Compound & Space group & Case & Functional & Result \\
\hline
WMo & P2/m & +3% biaxial strain in the (001) plane, other dimensions held & PET-OMAD-S (machine-learned potential) & energy relative to the unstrained cell 50.72 meV/atom; mean in-plane stress, positive in tension 16.40 GPa \\
orthorhombic Ti₅CN₄ & Immm, No. 71 & -0.8% [001] uniaxial strain & GGA-PBE & density of states within about 0.2 eV of the Fermi level 0.385 states/eV per atom; energy relative to the unstrained cell 0.942 meV/atom; uniaxial stress, positive in tension -3.688 GPa \\